DFT results

[r2SCAN] Ni2 Sc2 Zn3 [#12]: unscreened plasma energy of the conduction electrons = 4.23 eV, minimum unscreened plasma energy over polarizations = 3.37 eV, lowest-energy plasmon = 13.70 eV, localized surface plasmon resonance quality factor −ε_1/ε_2 at 633 nm = 0.20, total solar absorptance of an opaque surface = 38 %, daylight transmission at 10 nm thickness = 29 %
[r2SCAN] Y4Rh7Sn6 [Im-3m]: unscreened plasma energy of the conduction electrons = 2.84 eV, lowest-energy plasmon = 15.11 eV, localized surface plasmon resonance quality factor −ε_1/ε_2 at 633 nm = 0.05, total solar absorptance of an opaque surface = 46 %, daylight transmission at 10 nm thickness = 25 %, mean interband ε″ (800–2500 nm) = 27